DFT results

Q: What does harmonic transition-state theory on rev-vdW-DF2 give for NHN* → N₂* + H* on Mo(110) (remark: this method missed its lab check on barriers)?
A: The log10(k1/s⁻¹), forward step, T = 200 °C is 2.6, the log10(k1/s⁻¹), forward step, T = 300 °C is 4.5, the log10(k1/s⁻¹), forward step, T = 400 °C is 5.8 and the log10 of the reverse rate constant in s⁻¹ at 300 °C, per site at unit coverages is -0.2.

Task: estimate the harmonic transition-state theory on rev-vdW-DF2 result for the reaction HCOOH* → HCOO* + H* on Ru(0001) precovered with 1.3 (EtCp) per nm² (1.59 nm² cell) (remark: this method missed its lab check on clean surfaces' barriers).
Answer: log10(k1/s⁻¹), forward step, T = 200 °C 12.7, log10(k1/s⁻¹), forward step, T = 300 °C 12.7, log10(k1/s⁻¹), forward step, T = 400 °C 12.8 and log10 of the reverse rate constant in s⁻¹ at 300 °C, per site at unit coverages 2.3